Calculated properties

DFT-PBEsol run on SnSi4C3Ge2 [P3m1], neutral Si-on-C antisite (next to 3 Si and 1 Sn), 30-atom cell finished: mean density of states in a window of roughly ±0.4 eV centred on E_F = 0.181 states/eV per atom
TM run on Ru8PtRh3 [C2], far pair finished: mean density of states in a window of roughly ±0.4 eV centred on E_F = 1.042 states/eV per atom
vdW-DF2 run on Nb3PdTi4 [Pmmm] finished: mean density of states in a window of roughly ±0.4 eV centred on E_F = 1.467 states/eV per atom
SOGGA run on GaNV3 [Cmcm], neutral missing nitrogen atom (Va_N), 30-atom cell finished: mean density of states in a window of roughly ±0.4 eV centred on E_F = 0.773 states/eV per atom
r2SCAN+D3(BJ) run on HfS6VZr [R3], neutral hafnium interstitial (Hf_i), 36-atom cell (remark: doubtful: the run may have ended in a false, metastable or unconverged electronic or spin state) finished: mean density of states in a window of roughly ±0.4 eV centred on E_F = 0.216 states/eV per atom, spin polarization near the Fermi level = 98.26 %
DFT-PBEsol run on In3Pd12Pt [P4/mmm] finished: mean density of states in a window of roughly ±0.4 eV centred on E_F = 0.929 states/eV per atom
r2SCAN+rVV10+SOC run on Ca2InPd4Sb3 [P-4m2], neutral indium antisite on the palladium site (InPd) (site 3 of 3), 30-atom cell finished: mean density of states in a window of roughly ±0.4 eV centred on E_F = 0.431 states/eV per atom
DFT-HSE06 run on Ga2Mg5Zn [P6_3/mmc], lithium replacing magnesium (LiMg) (4-fold site), 1 in 30 finished: mean density of states in a window of roughly ±0.4 eV centred on E_F = 0.237 states/eV per atom
DFT-PBEsol run on Al2Fe8Si [C2/m] finished: mean density of states in a window of roughly ±0.4 eV centred on E_F = 0.998 states/eV per atom, spin polarization near the Fermi level = 33.13 %, largest atomic spin magnetic moment = 2.053 μ_B
DFT-HSE06 run on La2AuGe [P4/mmm] finished: mean density of states in a window of roughly ±0.4 eV centred on E_F = 0.651 states/eV per atom
DFT-r2SCAN run on RhTi3W2 [P4/mmm] finished: mean density of states in a window of roughly ±0.4 eV centred on E_F = 0.939 states/eV per atom
LAK run on HfMoSi4 [P4/mmm], neutral missing silicon atom (VSi) (14-fold site), 24-atom cell finished: mean density of states in a window of roughly ±0.4 eV centred on E_F = 0.366 states/eV per atom
DFT-PBEsol run on B2 AlFe, osmium replacing iron (OsFe), 1 in 16 finished: mean density of states in a window of roughly ±0.4 eV centred on E_F = 1.133 states/eV per atom, spin polarization near the Fermi level = -59.00 %, net magnetic moment of the simulation cell (spin only) = 11.18 μ_B, largest atomic spin magnetic moment = 0.885 μ_B
DFT-HSE06 run on NiO4Zn2 [Imma], copper replacing zinc (CuZn) (6-fold site), 1 in 8 (remark: doubtful: the run may have ended in a false, metastable or unconverged electronic or spin state) finished: mean density of states in a window of roughly ±0.4 eV centred on E_F = 0.213 states/eV per atom
DFT-r2SCAN run on NiSn2 [Fm-3m] (remark: doubtful) finished: mean density of states in a window of roughly ±0.4 eV centred on E_F = 0.334 states/eV per atom
DFT-PBEsol run on GaInSb2 [C222], cadmium replacing indium (CdIn), 1 in 8 finished: mean density of states in a window of roughly ±0.4 eV centred on E_F = 0.393 states/eV per atom
DFT-r2SCAN run on MnNi2Zn [Fm-3m], neutral nickel antisite on the manganese site (NiMn), 32-atom cell finished: mean density of states in a window of roughly ±0.4 eV centred on E_F = 0.402 states/eV per atom, spin polarization near the Fermi level = -18.28 %, net magnetic moment of the simulation cell (spin only) = 36.37 μ_B, largest atomic spin magnetic moment = 3.749 μ_B
DFT-PBEsol run on C2N3Nb2Ta3 [P3m1], ruthenium replacing tantalum (RuTa) (site 1 of 3), 1 in 12 finished: mean density of states in a window of roughly ±0.4 eV centred on E_F = 0.338 states/eV per atom
DFT (LDA) run on TaMo3S4Se4 [P1], P substituting for Se (site 3 of 4), 1 in 8 finished: mean density of states in a window of roughly ±0.4 eV centred on E_F = 0.400 states/eV per atom
DFT-r2SCAN run on CNTiZr [R3m] finished: mean density of states in a window of roughly ±0.4 eV centred on E_F = 0.286 states/eV per atom
DFT-PBEsol run on Cu3RhZr4 [R-3m] finished: mean density of states in a window of roughly ±0.4 eV centred on E_F = 0.867 states/eV per atom
MS0 run on Mg3HfIn4 [C2/m] finished: mean density of states in a window of roughly ±0.4 eV centred on E_F = 0.455 states/eV per atom
DFT-PBEsol run on Ga2Ir3Zn [P4/mmm], nickel replacing zinc (NiZn), 1 in 4 finished: mean density of states in a window of roughly ±0.4 eV centred on E_F = 0.336 states/eV per atom, spin polarization near the Fermi level = -10.68 %, net magnetic moment of the simulation cell (spin only) = 0.864 μ_B, largest atomic spin magnetic moment = 0.514 μ_B
DFT-HSE06 run on γ1-Al4Cu9, neutral missing aluminum atom (VAl) (11-fold site), 52-atom cell finished: mean density of states in a window of roughly ±0.4 eV centred on E_F = 0.188 states/eV per atom